Simulation summary

Q: What does r2SCAN give for Ti<sub>5</sub>Ga<sub>3</sub> (space group I4/mcm)?
A: The formation enthalpy is -0.46 eV per atom.

Task: estimate the r2SCAN result for Ni<sub>2</sub>GaAs (space group P2<sub>1</sub>/c).
Answer: formation enthalpy -0.33 eV per atom

Task: estimate the G₀W₀@HSE06 with spin-orbit coupling result for NbAs<sub>2</sub> (space group C2/m).
Answer: G0W0 class margin 0.31 eV

Q: What does r2SCAN give for LiSc4O5 (space group I4/m)?
A: The magnetic moment is 0.00 Bohr magnetons per atom.

Q: What does r2SCAN give for a (11-2)-oriented MgPt<sub>2</sub>Si<sub>2</sub> surface (space group C2/m)?
A: The surface energy γ is 0.91 J/m2.

Task: estimate the r2SCANh result for BaS<sub>2</sub> (space group C2/c).
Answer: theoretical direct band gap 2.68 eV, density 3.75 g/cm3 and decomposition energy ΔE<sub>d</sub> (compound minus competing phases) -12 meV per atom
Measurements on it find a density of 3.84 g/cm³ (YbS2 type, single crystal, X-ray density, X-ray diffraction).

Q: What does r2SCAN give for Co2GaSn (space group Fm-3m)?
A: The largest atom-resolved magnetic moment is 0.89 μ_B, the net magnetization is 0.33 T, the absolute DOS spin polarization at E<sub>F</sub> is 19 % and the magnetic energy difference ΔE = E<sub>other</sub> − E<sub>FM</sub> (lowest-energy other order) is 57 meV per magnetic atom.

Task: estimate the r2SCAN result for Mg<sub>2</sub>B<sub>2</sub>O<sub>5</sub> (space group P-1).
Answer: formation enthalpy -2.85 eV per atom

Q: What does r2SCAN give for a (21-34)-oriented NaInSe<sub>2</sub> surface (space group R-3m)?
A: The surface energy γ is 0.37 J/m2.

Q: What does r2SCAN give for Y2Ni2Ga7Ge (space group I4mm)?
A: The theoretical VBM–CBM gap is 0.00 eV.

Q: What does r2SCAN give for FeNiSb<sub>4</sub> (space group P2/m)?
A: The volume per atom is 20.8 A^3/atom.

Q: What does r2SCAN give for Sr2Cu2CoO2S2 (space group I4/mmm)?
A: The magnetic moment is 0.00 Bohr magnetons per atom.